DFT results

When orthorhombic Sc2B3N5 in Imm2, orthorhombic is calculated with r2SCAN meta-GGA, the magnetic moment per atom is 0.00 μB per atom.
When tetragonal Ca5Pd3N5 in P4/mmm, tetragonal is calculated with r2SCAN meta-GGA, the magnetic moment per atom is 0.00 μB per atom.
When TiGeO4 in Cmmm is calculated with r2SCAN+U, the magnetic moment per atom is 0.00 μB per atom.
When MgB26 in P-4n2 is calculated with SCAN, the magnetic moment per atom is 0.00 μB per atom.
We ran r2SCAN+U+rVV10 on orthorhombic CoSnF4 in Pna2_1, orthorhombic and found that its magnetic moment per atom is 0.00 μB per atom.
When monoclinic VOSe in P2_1/m, monoclinic is calculated with r2SCAN+rVV10 (remark: the magnetic order is undecided), the magnetic moment per atom is 0.33 μB per atom.
We ran r2SCAN meta-GGA on monoclinic Ba3O2(O2) in P2_1/c, monoclinic and found that its magnetic moment per atom is 0.00 μB per atom.
We ran r2SCAN meta-GGA on orthorhombic TaOsSi in Pnma, orthorhombic and found that its magnetic moment per atom is 0.00 μB per atom.
We ran r2SCAN meta-GGA on orthorhombic BaLa5Ir3 in Pnma, orthorhombic (remark: the magnetic order is undecided) and found that its magnetic moment per atom is 0.00 μB per atom.
We ran r2SCAN+rVV10 on orthorhombic CuInAlTe4 in Pmma, orthorhombic and found that its magnetic moment per atom is 0.00 μB per atom.
We ran r2SCAN meta-GGA on orthorhombic Hf2GeN4 in Cmmm, orthorhombic and found that its magnetic moment per atom is 0.00 μB per atom.
When rhombohedral ScHfPt6 in R-3m, rhombohedral is calculated with MS2, the magnetic moment per atom is 0.00 μB per atom.
We ran r2SCAN meta-GGA on L12 ZrIr3 in Pm-3m, cubic and found that its magnetic moment per atom is 0.00 μB per atom.
We ran r2SCAN+rVV10 on trigonal MnAuNbS4 in P3m1, trigonal (remark: the magnetic order is undecided) and found that its magnetic moment per atom is 0.45 μB per atom.
We ran r2SCAN+U on Ac2CuFeO6 in R-3 and found that its magnetic moment per atom is 0.30 μB per atom.
When monoclinic Mn2CrSbS6 in C2/c, monoclinic is calculated with r2SCAN+rVV10 (remark: the magnetic order is undecided), the magnetic moment per atom is 0.70 μB per atom.
When B46C13 in P1 is calculated with r2SCAN meta-GGA, the magnetic moment per atom is 0.00 μB per atom.
We ran r2SCAN+U on CoFeVO5 in Pnma and found that its magnetic moment per atom is 0.25 μB per atom.
When rhombohedral GaAlO3 in R32, rhombohedral is calculated with r2SCAN meta-GGA, the magnetic moment per atom is 0.00 μB per atom.
We ran r2SCAN+U on Sr8Ni4O15 in Pmmm (remark: the magnetic order is undecided) and found that its magnetic moment per atom is 0.07 μB per atom.
When trigonal Ti2Ni3Bi3 in P-31m, trigonal is calculated with r2SCAN+rVV10, the magnetic moment per atom is 0.02 μB per atom.
When Zn2OS in P21 is calculated with r2SCAN+rVV10, the magnetic moment per atom is 0.00 μB per atom.
We ran r2SCAN+U on CuFeRh4O8 in F-43m and found that its magnetic moment per atom is 0.36 μB per atom.
We ran r2SCAN meta-GGA on hexagonal La2PdAs2 in P6_3/mmc, hexagonal and found that its magnetic moment per atom is 0.00 μB per atom.
When tetragonal RuNbO5 in P4/nmm, tetragonal is calculated with r2SCAN+rVV10 (remark: the magnetic order is undecided), the magnetic moment per atom is 0.13 μB per atom.
When cubic UPt3 in Pm-3m, cubic is calculated with r2SCAN meta-GGA, the magnetic moment per atom is 0.55 μB per atom.
When orthorhombic InVI3 in Pnma, orthorhombic is calculated with r2SCAN+U+rVV10, the magnetic moment per atom is 0.60 μB per atom.
We ran r2SCANh on orthorhombic LiAlH4 in Cmmm, orthorhombic and found that its magnetic moment per atom is 0.00 μB per atom.
We ran r2SCAN meta-GGA on orthorhombic Hf3InN in Cmcm, orthorhombic and found that its magnetic moment per atom is 0.00 μB per atom.
When cubic La3Rh3Sb4 in I-43d, cubic is calculated with r2SCAN meta-GGA, the magnetic moment per atom is 0.00 μB per atom.
We ran r2SCAN+rVV10 on orthorhombic TiSbSe3 in Pnma, orthorhombic (remark: the magnetic order is undecided) and found that its magnetic moment per atom is 0.20 μB per atom.
When Fe9C in P63mc is calculated with r2SCAN meta-GGA, the magnetic moment per atom is 2.36 μB per atom.